[HSE06 hybrid DFT] tetragonal NaMn6O8(PO4) (I4_1/acd, #142): enthalpy of formation = -2.00 eV atom⁻¹
[r2SCAN meta-GGA] In2Al (P-3): enthalpy of formation = 0.02 eV atom⁻¹
[r2SCAN meta-GGA] tetragonal Os2TaAl (P4/mmm, #123): enthalpy of formation = -0.64 eV atom⁻¹
[r2SCAN meta-GGA] Sc4Mg3Ag3 (Pmm2): enthalpy of formation = -0.16 eV atom⁻¹
[HSE06 hybrid DFT] rhombohedral vanadium monoxide (VO) (R-3m, #166): enthalpy of formation = -2.22 eV atom⁻¹ [experiment: VO (face-centred cubic, NaCl type, Fm-3m): formation enthalpy -432 kJ/mol (298 K)]
[r²SCAN+U+rVV10] orthorhombic molybdenum hexafluoride, spin-unpolarized: enthalpy of formation = -2.56 eV atom⁻¹
[GGA-PBEsol] cubic LiRh2Ga (Fm-3m, #225): enthalpy of formation = -0.50 eV atom⁻¹
[r2SCAN meta-GGA] CaVC (P1): enthalpy of formation = -0.33 eV atom⁻¹
[r²SCAN+rVV10] monoclinic NbPd3Te3 (P2_1/m, #11): enthalpy of formation = -0.37 eV atom⁻¹
[r2SCAN meta-GGA] Y2CoVN4 (P-1): enthalpy of formation = -1.26 eV atom⁻¹
[HSE06 hybrid DFT] K2CoO3 (Cmce): enthalpy of formation = -1.34 eV atom⁻¹
[r²SCAN+U] ZrTiO3 (Ibca): enthalpy of formation = -3.26 eV atom⁻¹
[r2SCAN meta-GGA] orthorhombic FeHSe2 (Pca2_1, #29): enthalpy of formation = -0.03 eV atom⁻¹
[r2SCAN meta-GGA] hexagonal ScAlCO (P6_3mc, #186): enthalpy of formation = -1.93 eV atom⁻¹
[r2SCAN meta-GGA] monoclinic AgCuPdO2 (C2/m, #12): enthalpy of formation = -0.48 eV atom⁻¹
[r²SCAN+U] Cs2KFeF6 (Fm-3m): enthalpy of formation = -2.98 eV atom⁻¹
[r²SCAN+U+rVV10] monoclinic Ni2PdSnO5 (Pm, #6): enthalpy of formation = -1.26 eV atom⁻¹
[r²SCAN+rVV10] tetragonal WFeBi2 (P4/nmm, #129): enthalpy of formation = 0.10 eV atom⁻¹
[DFT-LDA] HfNb3Mn4Ge4 (P-62m): enthalpy of formation = -0.41 eV atom⁻¹
[r²SCAN+U] monoclinic SrCrF6 (C2/m, #12): enthalpy of formation = -3.31 eV atom⁻¹
[r2SCAN meta-GGA] triclinic CaAlO2 (P1, #1): enthalpy of formation = -2.96 eV atom⁻¹
[r2SCAN meta-GGA] orthorhombic Zr5W9B9 (Cmcm, #63), spin-unpolarized: enthalpy of formation = -0.57 eV atom⁻¹
[r2SCAN meta-GGA] calcium ferrite-type MgAl2O4 (Pnma): enthalpy of formation = -3.16 eV atom⁻¹ [experiment: MgAl2O4 (spinel, Fd-3m): formation enthalpy -2299.1 kJ/mol (298.15 K, about 15% inversion)]
[r2SCAN meta-GGA] Ti5Co2Pd13 (P4/mmm): enthalpy of formation = -0.56 eV atom⁻¹